First-principles data

Formula	Symmetry	Theory	Result
Li3GeC2	Imm2	PET-MAD-S 1.6 (machine-learned potential)	volume 15.3 Å³ per atom
Sr2ZrNbO6	P4/mmm	MACE-MPA-0 (machine-learned potential)	volume 14.2 Å³ per atom
PtNi3Ge2Si2	Pm	SevenNet-l3i5 (machine-learned potential)	volume 13.7 Å³ per atom
TiNb2N3	I4/mmm	GGA-PBE	bulk modulus 299 GPa